formula & case & method & remark & shortest Mo-Si distance (adsorbate Mo, surface Si) [Å] & minimum Mo-Mo bond length between adsorbate and surface [Å] & shortest Cl-Si distance (adsorbate Cl, surface Si) [Å] & shortest O-Si distance (adsorbate O, surface Si) [Å] & shortest O-Mo distance (adsorbate O, surface Mo) [Å] & longest Mo-Cl bond length in the adsorbate [Å] \\
\hline
MoO2Cl2 on silicon-terminated tetragonal MoSi2(112) with a pre-existing CH3 coverage of 6.5 per nm² & lateral cell area: 1.24 nm² & rev-vdW-DF2 & the surface itself rearranges; the layer rearranges into a higher form than its reference, and a lower one may exist; it may split as it lands; the layer has a lower arrangement that the search missed; may include a further rebuilding of the surface & 2.52 & 3.05 & 2.25 & 1.74 & 2.11 & 2.56 \\